Simulation summary

Compound & Symmetry & Case & Method & D(E) averaged from about 0.4 eV below to about 0.4 eV above E$_{F}$ [states/eV per atom] & Maximum local spin moment [μ_B] \\
\hline
GaRhRuMn & R3m, no. 160 & under 12 GPa & DFT (LDA) & 0.648 & 2.853 \\